Simulation summary

Calculations on Sn on In's site with added H (charge +2; 7.1 Å into the amorphous In3GaZn2O8 from the interface; nearest its centre are O at 1.1 Å, H at 1.5 Å and Sn at 1.5 Å) in a stack of bilayer of a-Al<sub>2</sub>O<sub>3</sub> on top of a-In<sub>3</sub>GaZn<sub>2</sub>O<sub>8</sub> with PBEsol on HSE06 geometries (remark: atoms' shifts narrowly missed their lab check; one small model of the interface) yield an initial-state In 3d binding-energy shift caused by the defect (one atom 2.7 Å from the defect's centre, the higher in value of 2 sorts there) of 0.78 eV, an initial-state O 1s binding-energy shift caused by the defect (one atom 2.9 Å from the defect's centre) of 0.46 eV, an initial-state In 3d binding-energy shift caused by the defect (one atom 2.9 Å from the defect's centre) of 0.48 eV, an initial-state O 1s binding-energy shift caused by the defect (one atom 3.0 Å from the defect's centre) of 0.66 eV, an initial-state Zn 2p binding-energy shift caused by the defect (one atom 3.3 Å from the defect's centre) of 0.53 eV and an initial-state O 1s binding-energy shift caused by the defect (one atom 3.3 Å from the defect's centre) of 0.51 eV.